Computed values

Nb2RuCo3Si4 (space group P-4m2), at 15 GPa by r2SCAN meta-GGA → density of states within about 0.2 eV of the Fermi level 0.388 states/eV per atom
SrPbBi₄O₈ (space group Cm), lattice fixed to that of BaSrBi₄O₈ by DFT-LDA → mean electron mass 0.48 electron masses
LaCe₂Sn₃Bi₆ (space group C2/m), uniaxial strain ∥ [010]: +1% by HISS → calculated band gap 0.0 eV
LaO₂ (space group C2/m) by SevenNet-l3i5 (machine-learned potential) → volume 16 Å³ per atom
TaMo₃ (space group Immm) by PET-OMat-S (machine-learned potential) → volume 16 Å³ per atom
AgNi₂IO₆ (space group R3), (0001) in-plane biaxial strain of +2% by DFT (PBEsol) (remark: not the ground state) → net moment 0.4 μB per atom
Co₃Ga (space group Pm-3m), (001) in-plane biaxial strain of -2% by WC → orbital moment of the most magnetic element 0.094 μB
Sn₃Pb₃STe₅ (space group Cm) by DFT (PBEsol) → volume 31 Å³ per atom